Simulation summary

With r²SCAN molecular dynamics, we obtain for one impact of a neutral 25 eV Xe atom on fluorinated monoclinic HfO2(-111), with 18.3 F per nm² (incident along the normal, aimed at a point 0.1 Å from the highest Hf atom, on a line that passes 0.54 Å from F 1.8 Å above the top and 0.10 Å from Hf at the top, slab at 0 K) (remark: not checked against measurements; the total energy wasn't well conserved; one trajectory, not a mean) a reflected Xe kinetic energy of 1.30 eV and a kinetic energy of reflected xenon normalised to its impact energy (E/E0) of 5.2 %.